First-principles data

Crystal & System & Method & Remark & ¹⁷O quadrupolar coupling constant C_Q [MHz] & Quadrupolar asymmetry parameter ηQ \\
\hline
amorphous In-Ga-Zn-O (In:Ga:Zn = 1:3:2) & O atom (bonded to 1 Ga and 3 Zn; 2.96 Å from the defect) at interstitial H (charge +1; as a hydroxyl; nearest metals Ga at 2.3 Å, Ga at 2.4 Å, Zn at 2.5 Å, Zn at 2.9 Å and Ga at 3.1 Å) & r2SCAN & such values missed their lab check; a learned potential made the glass; includes a lasting rearrangement of the glass & 1.76 & 0.76 \\